Computed values

| compound | symmetry | system | method | result |
|---|---|---|---|---|
| orthorhombic YNbO4 | Cmmm | - | DFT (LDA) | hole mass (harmonic mean over directions) 2.306 m_e |
| rhombohedral Co3NiSi8 | R-3m | under biaxial strain of +1% in the (0001) plane | DFT-PBE | strain normal to the (0001) plane -0.723 % |
| orthorhombic Ni2Ge | - | under biaxial strain of -1% in the (100) plane | DFT-PBE | longest distance from Ge to its first shell of neighbours 2.887 Å; strain normal to the (100) plane 1.502 % |
| orthorhombic Al6PAs3Sb2 | Pmm2 | - | PET-MAD-S 1.6+D3(BJ) (machine-learned potential) | shear modulus (Hill average) 37.12 GPa; Young's modulus (Hill average) 93.59 GPa; Poisson's ratio (Hill average) 0.261; Vickers hardness (empirical estimate) 5.605 GPa; longitudinal speed of sound in a polycrystal 5.507 km/s; transverse speed of sound in a polycrystal 3.132 km/s |